DFT results

Q: What does HSE06-D3(BJ)//r2SCAN+rVV10 give for W(CO)6 adsorbed on amorphous SiO2 with 4.1 OH per nm² (1.45 nm² cell) (remark: not checked against measurements; one patch of a glass that a learned potential made; the slab has a lower form)?
A: The molecular adsorption energy (negative if bound) is -0.91 eV.